Formula, Space group, Case, Functional, Remark, Result
ordered Ga0.5Al0.5Sb, P-4m2, "substitutional Co impurity at the Ga site (Co_Ga), growth conditions most conducive to defect formation", r2SCAN+rVV10 with HSE06 band edges, -, energy of formation for net charge 0 with the electron chemical potential at the VBM 2.01 eV; energy of formation for net charge -1 with the electron chemical potential at the VBM 2.10 eV; energy of formation for net charge -2 with the electron chemical potential at the VBM 3.34 eV
cadmium zinc telluride Cd2ZnTe3, Cc, "substitutional Co impurity at the Zn site (Co_Zn), growth conditions most conducive to defect formation", r2SCAN+rVV10 with HSE06 band edges, -, energy of formation for net charge 0 with the electron chemical potential at the VBM 0.40 eV; energy of formation for net charge -1 with the electron chemical potential at the VBM 1.84 eV
zinc-blende CdTe, F-43m, Cl on Te's site next to In on Cd's site, r2SCAN, -, E(d = 5.44 Å) − E(nearest pair) for q = +2 (lowest found) -0.25 eV
La5 N9 Si3, Cmce, "(110) face, outermost layer a half-occupied layer of La4N4, subsurface La", r2SCAN, -, E_CBM − ESS (lowest unoccupied surface state) 0.69 eV; half the trace of the surface stress tensor (tensile positive) -0.5 N/m
La2Co3, Cmce, "(001) surface, ending in half a plane of Co over La", r2SCAN, -, E_surf 1.0 J m-2
strontium tellurate (SrTeO4), Pbcn, "substitutional Cl impurity at the O site (Cl_O), 8d: 0.21, 0.33, 0.13", r2SCAN with HSE06 band edges, further charges may be stable, 300 K emission peak width (FWHM) for capture of a VBM hole by the -1 charge state 0.66 eV
beta-barium fluorozirconate, -, "(201) face, outermost layer 4 F, subsurface 2 F, from the bulk band edges", r2SCAN, -, electron affinity (EA) 1.8 eV
barium pentatitanate (BaTi5O11), P2_1/c, "substitutional N impurity at the O site (N_O), atomic position 4e: 0.48, 0.24, 0.24", r2SCAN with HSE06 band edges, further charges may be stable, emission linewidth at 300 K for electron capture by the 0 charge state 0.70 eV
Mg3Te2Se, Cc, "Se on Te's site, site 4a at 0.39 0.25 0.64, in the growth that favours it most", r2SCAN+rVV10 with HSE06 band edges, -, formation energy with the Fermi level at midgap 0.08 eV
corundum (aluminium oxide), -, O–O complex (O_i–O_i), HSE06, the host may rearrange around O_i(+2), Eb for Fermi level at the valence band maximum (> 0 is attractive) 0.08 eV
barium hexafluoroantimonate (BaSb2F12), P-1, substitutional Y impurity at the Ba site (Y_Ba), HSE06, -, (+1/−1) level relative to the valence band maximum 5.18 eV; (+1/−1) level's depth below the conduction band minimum 2.20 eV
Zr-Ni-Sn compound ZrNi4Sn, F-43m, "(110) face, outermost layer a half-occupied layer of Ni, subsurface ZrNi2Sn", r2SCAN, -, outward relaxation of surface Ni atoms relative to the slab center -0.28 angstrom
matlockite-type barium fluoride chloride, -, "(101) face, outermost layer Cl, subsurface F", r2SCAN, -, E_surf 0.4 J m-2
vanadium boride V3B4, Immm, "(112) face, outermost layer B, subsurface VB", r2SCAN, -, E_vac − EF 4.7 eV
Sc7 Si2 Te2, Imm2, "silicon–tellurium anti-site defect pair, charge: 0", r2SCAN, -, energy required to interchange two atoms on nearby lattice sites 0.65 eV
Ca5P8, C2/m, "(131) surface, ending in P over P and Ca5P4", r2SCAN, -, outward relaxation of surface P atoms relative to the slab center -0.62 angstrom
disilver trioxide (Ag2O3), Fdd2, -, r2SCAN with HSE06 band edges, -, p-type doping limit above the VBM 0.68 eV; n-type doping limit (E_CBM − EF) -1.26 eV
niobium diantimonide (NbSb2), C2/m, "(20-1) face, outermost layer Sb, subsurface Sb and Nb", r2SCAN, -, outward relaxation of surface Sb atoms relative to the slab center -0.04 angstrom
titanium nickel antimonide Ti3Ni4Sb4, I-42m, "(001) face, outermost layer 2 Ni, subsurface Sb", r2SCAN, -, E_vac − EF 4.0 eV
strontium yttrate (SrY2O4), Cmcm, O interstitial (O_i), r2SCAN with HSE06 band edges, -, unpaired-electron count n_unp at a net charge of +1 1; unpaired-electron count n_unp at a net charge of 0 0.00; unpaired-electron count n_unp at a net charge of -2 0.00
zinc gold fluoride ZnAu2F8, P2_1/c, Au-on-Zn antisite defect (Au_Zn), r2SCAN with HSE06 band edges, -, (+1/0) level relative to the valence band maximum 1.32 eV; (+1/0) level's depth below the conduction band minimum 2.60 eV; (0/−1) level relative to the valence band maximum 3.20 eV; (0/−1) level's depth below the conduction band minimum 0.72 eV
Li2DyZrF8, I-4, "Li migration by the vacancy mechanism, charge: 1, path: the easiest", r2SCAN on a learned potential's paths, -, migration barrier 0.51 eV
silver hexafluorotitanate (Ag2TiF6), P4_2/mnm, "substitutional O impurity at the F site (O_F), 8j site at (0.32, 0.32, 0.37)", r2SCAN with HSE06 band edges, further charges may be stable, "E_ZPL (electron capture, initial charge 0) 2.30 eV; lattice reorganization energy λ (e⁻ capture, initial q = 0) 0.96 eV; avg. phonon energy (e⁻ capture at q = 0) 53 meV; classical CC-diagram barrier to nonradiative electron trapping by a defect of charge 0 0.47 eV; emission peak energy for radiative electron capture in charge state 0 1.34 eV; emission linewidth at 300 K for electron capture by the 0 charge state 0.60 eV"
Ag10 O13 Si4, P-1, "vacancy on the Ag sublattice (V_Ag), Wyckoff 2i, x = 0.21, y = 0.17, z = 0.56, at equilibrium with the decomposition phases", r2SCAN with HSE06 band edges, further charges may be stable, formation energy with the Fermi level at midgap 0.63 eV
gamma-tin(IV) nitride, -, "vacancy on the Sn sublattice (V_Sn), 16d: 0.5, 0.5, 0.5", r2SCAN with HSE06 band edges, further charges may be stable, (+4/+3) level relative to the valence band maximum 0.49 eV; (+4/+3) level's depth below the conduction band minimum 1.15 eV; (+3/+2) level relative to the valence band maximum 0.62 eV; (+3/+2) level's depth below the conduction band minimum 1.01 eV; (+2/0) level relative to the valence band maximum 1.49 eV; (+2/0) level's depth below the conduction band minimum 0.15 eV
BaAl(BO3)F2, P-62c, Si on B's site, HSE06, -, (+1/−1) level relative to the valence band maximum 6.13 eV; (+1/−1) level's depth below the conduction band minimum 2.17 eV
Rh2O3, Pbcn, "(100) surface, ending in O over Rh, from the bulk band edges", r2SCAN, -, electron affinity (EA) 4.0 eV
barium magnesium silicide BaMg2Si2, I4/mmm, -, r2SCAN, -, formation enthalpy -0.4 eV atom⁻¹
nickel platinum antimonide NiPtSb4, P2/m, "(100) face, outermost layer a half-occupied layer of Pt, subsurface Sb", r2SCAN, -, outward relaxation of surface Pt atoms relative to the slab center -0.69 angstrom
Cu2CdSiSe4, Pmn21, In on Cd's site, HSE06, -, (+1/0) level relative to the valence band maximum 1.39 eV; (+1/0) level's depth below the conduction band minimum 0.18 eV; (0/−1) level relative to the valence band maximum 1.44 eV; (0/−1) level's depth below the conduction band minimum 0.13 eV
C18H16CdN14O2, P-1, "(10-1) surface, ending in 2 H over C", r2SCAN+rVV10, -, E_surf 0.2 J m-2
Ag3 F12 Sb1, P-1, "(001) face, outermost layer F, subsurface 2 F, from the bulk band edges", r2SCAN, -, ionization potential 8.5 eV